Calculated properties

Q: What does DFT-r2SCAN give for RbVBr6 (C2/m)?
A: The ΔE_f is -1.19 eV per atom.

Task: estimate the DFT-PBEsol result for Ba₂Zn₄AlGaSn₂ (Amm2).
Answer: ΔE_f -0.38 eV per atom

Q: What does DFT-HSE06 give for RuAl₅ (Pmmm) (remark: doubtful: it includes the strain energy of another functional's geometry)?
A: The ΔE_f is -0.32 eV per atom.

Q: What does DFT-r2SCAN give for ZrAgIn (F4̄3m)?
A: The ΔE_f is -0.16 eV per atom.